Calculated properties

Crystal & Space group & System & Functional & Remark & Result \\
\hline
oxygen vacancy in amorphous gallium–zinc oxide (Ga:Zn atomic ratio 1:2) & - & 156-atom sample no. 1 & HSE06 (relaxed in HSE06) + transition-state theory with r2SCAN prefactors & a learned potential made the glass; not checked against measurements & log10 of the effective defect diffusivity in cm²/s at 100 °C, Fermi level at the conduction band minimum, including trapping at charge 0 -24.2; log10 of the effective defect diffusivity in cm²/s at 200 °C, Fermi level at the conduction band minimum, including trapping at charge 0 -19.2; log10 of the effective defect diffusivity in cm²/s at 300 °C, Fermi level at the conduction band minimum, including trapping at charge 0 -15.9; log10 of the effective defect diffusivity in cm²/s at 400 °C, Fermi level at the conduction band minimum, including trapping at charge 0 -13.7 \\
bare W(110) surface & - & reaction [C2H3O2]* + HfCpCl3 → Cl* + [C2H3O2]Hf(C5H5)Cl2* (HfCpCl3 = trichloro(cyclopentadienyl)hafnium) at a full inhibitor layer of acetic acid (bound by AcOH → C2H3O2* + ½ H2; 7.4 per nm²), less one molecule per cell,, 1.48 nm² cell, gas at 10 Pa & transition-state theory on rev-vdW-DF2//r2SCAN+rVV10 & not checked against measurements; a product has no bond to the surface, and might desorb; an unconfirmed saddle; the product can fall back, so it assumes a further step that takes 1 s; with estimated vibrations & log10 of the net rate per site in s⁻¹ at 150 °C, ignoring competing reactions -27.8; log10 of the net rate per site in s⁻¹ at 250 °C, ignoring competing reactions -22.9; log10 of the net rate per site in s⁻¹ at 350 °C, ignoring competing reactions -19.4 \\
the reaction CH2CCCHCHC* → CHCCCHCHC* + H* on Al/Ir-terminated IrAl(110) & - & - & optB88-vdW//rev-vdW-DF2 & the same calculation in rev-vdW-DF2 missed its lab check & E_TS − E_IS, with the adsorbed reactant as initial state 1.32 eV \\
gas-phase ion-pair formation e⁻ + Cu(NH2)(acac) → Cu(NH2)⁺ + acac⁻ + e⁻ & - & acac: acetylacetonato & B2GP-PLYP-D3(BJ)//ωB97X-D3(BJ) & not checked against measurements & minimum energy thermochemically required for the reaction at 0 K 7.80 eV \\
amorphous In-Ga-Zn oxide (In:Ga:Zn = 2:1:3) & - & O atom (bonded to 1 In and 3 Zn; 3.58 Å from the defect) at interstitial H (charge -1; as a hydroxyl; nearest metals Ga at 2.4 Å, Zn at 2.5 Å, Zn at 2.5 Å, In at 2.5 Å and Zn at 2.6 Å) & r²SCAN & not checked against measurements; a learned potential made the glass; it may ionize in a larger cell; metals trap two of the electrons, and in HSE06 such forms are almost never as stable as charge +1; includes a lasting rearrangement of the glass; without the cell's charged background, about 0.2 eV higher per unit of positive charge; with the core hole its sign may differ & initial-state ΔBE(O 1s) vs. the O mean in the defect-free film -0.20 eV; defect-induced initial-state shift in the O 1s binding energy of the same atom -0.19 eV \\
(0001)-oriented wurtzite Al0.67Sc0.33N between shorted (110)-oriented tungsten electrodes & - & 6 cation planes thick, ordered alloy with zigzag chains of the rarer cation, bcc W strained to fit the film, abrupt single-domain model & r2SCAN+rVV10 & not checked against measurements; the film is so thin that its interfaces distort its middle & P_⊥ (E = 0, mid-film structure, vs. layered hexagonal) 110.2 μC/cm²; electric displacement field at the center of the film 112.6 μC/cm²; out-of-plane strain at the film center relative to bulk with the same in-plane lattice parameters 0.5 % \\
Mo & Im-3m & Ti-Ti pair (Ti on Mo's site), 108-site supercell, 2.79 Å apart, on lattice sites 2.73 Å apart, sharing no host neighbours & PBEsol on rescaled r2SCAN geometries & the same calculation in r2SCAN missed its lab check on indium's pairs in Cu and Ag & binding energy E_b (positive values indicate an attractive interaction) -0.212 eV \\
B2 RuAl & Pm-3m & Ga on Al's site & GGA-PBEsol & not checked against measurements & ΔE^f (hydrostatic, ΔV/V_0 = -1.5%) 6 meV; ΔE^f (hydrostatic, ΔV/V_0 = +1.5%) -6 meV; ΔE_f at -2% biaxial strain in the (001) plane 9 meV; ΔE_f at +2% biaxial strain in the (001) plane -8 meV; strain-induced shift in formation energy, uniaxial stress along [100], ε = -1% 2 meV; strain-induced shift in formation energy, uniaxial stress along [100], ε = +1% -1 meV \\